{"formula": "Ni3Y", "sg": "P3m1", "case": "neutral V_Ni center, Ni-rich", "xc": "r2SCAN", "defect formation enthalpy ΔHf [eV]": 0.3}
{"formula": "MoMn3CoN5", "sg": "P6_3mc", "case": "neutral V_N center, N-rich", "xc": "r2SCAN", "defect formation enthalpy ΔHf [eV]": 0.4}
{"formula": "Sc7LuLa8SbAsSe12S8Br2", "sg": "P1", "case": "neutral V_Sc center, Sc-rich", "xc": "r2SCAN", "defect formation enthalpy ΔHf [eV]": 5.0}
{"formula": "BeZnTe2", "sg": "I-42d", "case": "neutral V_Zn center, Zn-rich", "xc": "r2SCAN+rVV10", "defect formation enthalpy ΔHf [eV]": 2.7}
{"formula": "Hf12Nb37Ge23", "sg": "Pm", "case": "neutral Nb vacancy, Nb-rich", "xc": "r2SCAN", "defect formation enthalpy ΔHf [eV]": 0.4}
{"formula": "Cd4Sr7As4Te5", "sg": "R-3m", "case": "neutral V_Te center, Te-rich", "xc": "r2SCAN+rVV10", "defect formation enthalpy ΔHf [eV]": 4.0}
{"formula": "Al2Ti6N", "sg": "I4/mmm", "case": "neutral V_N center, N-rich", "xc": "r2SCAN", "defect formation enthalpy ΔHf [eV]": 4.0}
{"formula": "In3CuSe5", "sg": "P2_1", "case": "neutral V_Cu center, Cu-rich", "xc": "r2SCAN+rVV10", "defect formation enthalpy ΔHf [eV]": 0.8}